First-principles data

Formula; Space group; Case; Method; Remark; Result
Al2Hf6Pt; P-62m, #189; -0.8% [1-100] uniaxial strain; MVS; -; mean density of states in a window of roughly ±0.2 eV centred on EF 0.604 states/eV per atom
β-InSe; P63/mmc; -; rev-vdW-DF2; -; lowest zone-center optical phonon frequency (negative if imaginary) 10.76 cm-1
Bi2CsNaO12Ti4; Amm2, #38; under biaxial strain of -0.5% in the (001) plane; PBEsol; -; "strain energy 0.382 meV per atom; average in-plane stress (tensile positive) -0.820 GPa"
Mo2Se4Te2Zr; Cm, #8; under biaxial strain of -1.5% in the (010) plane; r²SCAN; doubtful: the gap is so narrow that the bands may be crossed or inverted; calculated direct band gap 0.306 eV
Cs3O4Re; I-42m, #121; -; HSE06; -; calculated energy gap 3.00 eV
LiNbCoAl; F-43m; -; PET-OMat-S (machine-learned potential); -; cell volume per atom 13.3 Å3/atom
zinc metastannate; P4/mbm, #127; -; r²SCAN; -; "E_onset (α = 10 μm⁻¹) 3.308 eV; power reflection coefficient at 589 nm 14.50 %; index of refraction at 589 nm 2.222; index of refraction at 193 nm 2.152; imaginary refractive index (193 nm) 0.597"
IrLi2Mg; F-43m, #216; -; LDA; -; formation enthalpy -0.13 eV/atom
Se6TaTe2W3; P-6m2, #187; -; rev-vdW-DF2; -; "crystal density 9.238 g/cc; mean nearest-neighbour distance 2.617 Å; a 3.348 Å; c-axis length 27.06 Å; mean bond length between the W site and its 6 nearest neighbours 2.555 Å"
Na2UO3; C2/m; -; mBEEF; doubtful: the cell isn't fully relaxed; largest on-site spin moment 2.019 μB
Mn3Ru4Zn; R-3m; on the lattice of Ta3Ru4Zn; PBEsol; -; "mean nearest-neighbour distance 2.644 Å; mean first-shell distance ⟨R⟩ for the Mn site 2.814 Å"
C2F3N; P21/c, #14; pressurized to 1.5 GPa; rVV10; doubtful; harmonic average of the effective mass of holes over crystal directions 5.127 mₑ